Computed values

| crystal | space group | method | remark | formation energy [eV per atom] | experimental value |
|---|---|---|---|---|---|
| CuAuSn | I4/mmm, no. 139 | r²SCAN | doubtful: it includes the strain energy of another functional's geometry | -0.06 | - |
| C11b Ti2Pd | - | GGA-PBE | - | -0.44 | - |
| GaAlSbBi | R3m | GGA-PBE | - | -0.05 | - |
| Co3NiSiGe | Pm | GGA-PBEsol | - | -0.40 | - |
| ordered Sn0.25Ge0.75O2 | C2, no. 5 | MACE-MPA-0 (machine-learned potential) | - | -1.72 | - |
| Ba2TeS5 | Cmm2 | GGA-PBEsol | - | -1.14 | - |
| Sn6Ge8Si5C | Pm | RPBE | doubtful: it includes the strain energy of another functional's geometry | 0.23 | - |
| RuNi | P4/mmm, no. 123 | GGA-PBE | - | 0.16 | - |
| C54 TiSi2 | Fddd, no. 70 | AM05 | doubtful: it includes the strain energy of another functional's geometry | -0.72 | formation enthalpy = -42.9 kcal/mol (orthorhombic) |
| AlNbO4 | Cmc21, no. 36 | SevenNet-l3i5 (machine-learned potential) | - | -2.55 | - |
| InBP2 | R3m, no. 160 | PET-OMat-S (machine-learned potential) | - | 0.14 | - |
| PdSi | P4/nmm, no. 129 | SCAN | doubtful: it includes the strain energy of another functional's geometry | -0.52 | PdSi (Pnma): formation enthalpy = -0.28 eV/atom |